Calculated properties

With GGA-PBEsol, we obtain for Au4VO4 (I-42m) (under uniaxial strain of +1% in the [001] direction) a mean ε_trans of -0.386 %.
With PBEsol+D3(BJ), we obtain for Li4OS (P-43m) a hole effective mass m_h* harmonically averaged over directions of 1.786 m0.
Calculations on MgScAgTl (F-43m) with GGA-PBE yield an electronic density of states at the Fermi level N(E_F) of 0.402 states/eV per atom, a mean Fermi velocity ⟨v_F⟩ of 6.606 10⁵ m/s, a VRH shear modulus G of 27.04 GPa, a Young's modulus (Voigt–Reuss–Hill average) of 71.07 GPa, a c11 of 81.56 GPa and a c12 of 54.85 GPa.
Calculations on BaSrZr2O6 (P4/mmm) (+1.6% uniaxial strain along [100]) with LAK yield a calculated band gap E_g of 3.9 eV.
Calculations on NbMoS4 (P-6m2) with GGA-PBE yield an electronic density of states near the Fermi level (within about 0.2 eV) of 0.422 states/eV per atom.
With GGA-PBEsol, we obtain for iron(II) fluoride (P42/mnm) a density ρ of 4.389 g/cm3, a mean nearest-neighbour (NN) spacing of 1.971 angstrom, a unit cell dimension a of 4.638 angstrom, a lattice constant c of 3.301 angstrom and an average nearest-neighbor distance at the 6-coordinate Fe site of 2.061 angstrom. Measurements on it find a density of 4.28 g/cm³ (rutile) and a = 4.697, c = 3.309 Å (rutile).
With GGA-PBEsol, we obtain for TiWO5 (Pmc21) a calculated band gap E_g of 2.3 eV.
Calculations on SiGe9 (Imm2) (-1.5% biaxial strain in the (100) plane) with Tersoff (force field) yield a volume of 22 Å3/atom.
Calculations on Al2SbBi (R3m) with GGA-PBE yield a volume of 32 Å3/atom.
Calculations on a 2D sheet of platinum disulfide with r²SCAN yield a CBM depth below vacuum of 4.6 eV.
Calculations on Al3P3N8 (P-6) with SevenNet-l3i5 (machine-learned potential) (remark: without LO-TO splitting) yield a maximum zone-center phonon frequency (no LO-TO splitting) of 1112 cm⁻¹.
Calculations on TiCoNiSi6 (P3m1) with GGA-PBE yield an E_form of -0.4 eV per atom.
Calculations on Mo3WS8 (Imm2) (+1% (010) biaxial strain) with PBE+D3(BJ) yield a longest Mo bond length in the first coordination shell of 2.414 angstrom and an ε_⊥ (normal to the (010) plane) of -0.325 %.
Calculations on PtAuSn2 (P-3m1) with optB86b-vdW yield a volume of 22 Å3/atom.
With GGA-PBE, we obtain for SrFe9As3P2 (P63/mmc) a volume of 14 Å3/atom.
With mBJ, we obtain for rubidium fluorosulfite (P21/m) (remark: doubtful) a hole effective mass m_h* harmonically averaged over directions of 6.438 m0.
Calculations on SnGe (C2/m) (+1.5% biaxial strain in the (001) plane) with GGA-PBEsol yield a unit cell dimension a of 6.271 angstrom, a lattice parameter b of 5.627 angstrom, a lattice constant c of 5.936 angstrom, a density ρ of 6.906 g/cm3, a mean nearest-neighbour (NN) spacing of 2.758 angstrom and a shortest Sn–X distance (X in the first shell) of 2.879 angstrom.
Calculations on TiCrCo4 (F-43m) (-2.25% biaxial strain in the (001) plane) with PW91 yield an electronic density of states near the Fermi level (within about 0.2 eV) of 1.405 states/eV per atom, a spin polarisation near the Fermi level of -11.06 % and a maximum local spin moment of 2.695 μ_B.
Calculations on GaAl3O6 (Cm) with r²SCAN (remark: doubtful: it includes the strain energy of another functional's geometry) yield an E_form of -2.9 eV per atom.
With PBE+D3(BJ), we obtain for Sn2S2SeTe (P3m1) (-1% (0001) biaxial strain) an ε_⊥ (normal to the (0001) plane) of 0.949 %.
With GGA-PBEsol, we obtain for TaNbO5 (P2/m) a hole effective mass m_h* harmonically averaged over directions of 1.735 m0.
Calculations on NbWMo2 (Fm-3m) with PET-MAD-S 1.6 (machine-learned potential) yield a polycrystalline longitudinal sound velocity of 5.090 km/s, an aggregate shear-wave velocity V_S of 2.833 km/s and a θ_D from elastic constants of 370.6 K.
With GGA-PBE, we obtain for Zr4Nb2CN5 (Pm) (+1% (100) biaxial strain) an electronic density of states near the Fermi level (within about 0.4 eV) of 0.343 states/eV per atom.
With GGA-PBE, we obtain for KAs4O6I (P6/mmm) (+1% (0001) biaxial strain) a hole effective mass m_h* harmonically averaged over directions of 1.129 m0, an energy relative to the unstrained structure of 1.855 meV/atom and a mean in-plane stress σ_∥ (positive = tensile) of 1.601 GPa.
With SevenNet-l3i5 (machine-learned potential), we obtain for Fe2PtNi (P4/mmm) an E_form of -0.2 eV per atom.
Calculations on BST50 (Fm-3m) (under uniaxial strain of -0.5% in the [110] direction) with r²SCAN yield a volume of 12 Å3/atom.
Calculations on GeSc2Te4 (R-3m) with rVV10 yield a VRH shear modulus G of 19.36 GPa, a Young's modulus (Voigt–Reuss–Hill average) of 48.81 GPa, a c11 of 71.87 GPa, a c12 of 19.90 GPa and a c13 of 18.63 GPa.
Calculations on CoNi3Ge2Si2 (Pm) (+2.4% biaxial strain in the (001) plane) with r²SCAN yield an electronic density of states near the Fermi level (within about 0.2 eV) of 0.282 states/eV per atom.
Calculations on CoNiF4 (P21/c) with GGA-PBEsol yield a net spin moment of 0.0 μB per atom.
With r²SCAN, we obtain for Ge4S3Se (C2/m) a density ρ of 4.783 g/cm3, a mean nearest-neighbour (NN) spacing of 2.710 angstrom, a unit cell dimension a of 12.78 angstrom, a lattice parameter b of 3.854 angstrom, a lattice constant c of 6.669 angstrom and a ∠(a, c) of the conventional cell of 99.97 degrees.
With r²SCAN, we obtain for CoFeTiO5 (Cm) (remark: doubtful: it includes the strain energy of another functional's geometry) an E_form of -2.0 eV per atom.
With optB88-vdW, we obtain for TiGeSiO6 (P2) ([010] axis strained by -3%, remaining dimensions unchanged) a calculated minimum direct energy gap of 4.428 eV.